DFT results

[HSEsol] HfSSe3Ta [No. 156]: density of electronic states g(E) within roughly 0.4 eV on either side of the Fermi level = 0.290 states/eV per atom
[rev-vdW-DF2] NbMoSe2Te2 [P-6m2], Cl substituting for Te, 1 in 8 (remark: doubtful: the cell may not be fully relaxed): density of electronic states g(E) within roughly 0.4 eV on either side of the Fermi level = 0.394 states/eV per atom
[r2SCAN] RuSi2Ti2 [No. 127]: density of electronic states g(E) within roughly 0.4 eV on either side of the Fermi level = 0.598 states/eV per atom
[PBEsol] Al3Pd4Ti [No. 166], zinc on the aluminum site (site 1 of 2), 1 in 12: density of electronic states g(E) within roughly 0.4 eV on either side of the Fermi level = 0.537 states/eV per atom
[PBEsol] Co2CrW [No. 123], neutral carbon at an interstitial site, 32-atom cell: density of electronic states g(E) within roughly 0.4 eV on either side of the Fermi level = 0.921 states/eV per atom
[r²SCAN+D3(BJ)] HfZr2NbS8 [C2/m]: density of electronic states g(E) within roughly 0.4 eV on either side of the Fermi level = 0.319 states/eV per atom
[r2SCAN] La2Cu3GaGe4 [P-4m2], Pb substituting for Ge (site 1 of 3), 1 in 16: density of electronic states g(E) within roughly 0.4 eV on either side of the Fermi level = 0.252 states/eV per atom
[r2SCAN] hafnium mononitride [No. 194], neutral vacant hafnium site, 36-atom cell: density of electronic states g(E) within roughly 0.4 eV on either side of the Fermi level = 0.230 states/eV per atom